First-principles data

Q: What does r2SCAN+SOC give for CaZn3O4 [#38]?
A: The spin-orbit-induced spin splitting in the valence band is 0.00 meV and the spin-splitting energy ΔE (CB) is 0.00 meV.

Task: estimate the r2SCAN+SOC result for C12H12O6P2 [#14].
Answer: spin-orbit-induced spin splitting in the valence band 0.00 meV, linear spin-splitting coefficient for holes 0.00 eV Å, spin-splitting energy ΔE (CB) 0.00 meV and spin-splitting parameter α of the conduction band 0.00 eV Å

Q: What does r2SCAN+SOC give for KBi2SbO6 [R3]?
A: The spin-orbit-induced spin splitting in the valence band is 24 meV, the linear spin-splitting coefficient for holes is 0.14 eV Å and the spin-splitting energy ΔE (CB) is 550 meV.

Q: What does r2SCAN+SOC give for C10H5BrF6O3S [P-1]?
A: The spin-orbit-induced spin splitting in the valence band is 0.00 meV, the linear spin-splitting coefficient for holes is 0.00 eV Å, the spin-splitting energy ΔE (CB) is 0.00 meV and the spin-splitting parameter α of the conduction band is 0.00 eV Å.